Calculated properties

Q: What does r²SCAN give for orthorhombic Ce₂LiNaS₄ (Imma)?
A: The ΔEf is -2.06 eV/atom.

Task: estimate the r²SCAN+rVV10 result for Sr3EuCl8 (I4/mmm).
Answer: ΔEf -2.90 eV/atom

Q: What does r²SCAN give for monoclinic ORh₂Sc₆ (P2₁/c)?
A: The ΔEf is -1.18 eV/atom.

Q: What does r²SCAN give for orthorhombic H₅LiMgNa₂ (Cmc2₁)?
A: The ΔEf is -0.28 eV/atom.

Task: estimate the r²SCAN result for beta-H₃KSi.
Answer: ΔEf -0.19 eV/atom

Task: estimate the r²SCAN result for Mg2SbH (P21/m).
Answer: ΔEf -0.36 eV/atom

Q: What does r²SCAN give for tetragonal Al₄PdRh₃ (P4/mmm)?
A: The ΔEf is -1.08 eV/atom.

Task: estimate the r²SCAN result for orthorhombic Ca₅Mg₆Y (Immm).
Answer: ΔEf -0.08 eV/atom

Q: What does r²SCAN+rVV10 give for triclinic C₃₂H₃₀CoN₂O₁₀ (P1̄)?
A: The ΔEf is -0.32 eV/atom.

Q: What does r²SCAN give for monoclinic AuLa₄Ni (P2₁/m)?
A: The ΔEf is -0.39 eV/atom.

Q: What does r²SCAN give for tetragonal Cl₂F₂Rb₂Zn (I4/mmm)?
A: The ΔEf is -2.36 eV/atom.

Q: What does r²SCAN give for rhombohedral F₁₂KRh₃Tl₂ (R3̄m)?
A: The ΔEf is -2.02 eV/atom.

Q: What does r²SCAN+U give for MgV8(PO4)12 (P1)?
A: The ΔEf is -2.46 eV/atom.

Task: estimate the r²SCAN result for tetragonal AuCo₂MnN (P4/mmm).
Answer: ΔEf -0.19 eV/atom

Task: estimate the r²SCAN+rVV10 result for C2H4ONF (P-1).
Answer: ΔEf -0.67 eV/atom

Task: estimate the r²SCAN result for monoclinic B₄Nd₂Ni₅ (C2/m).
Answer: ΔEf -0.49 eV/atom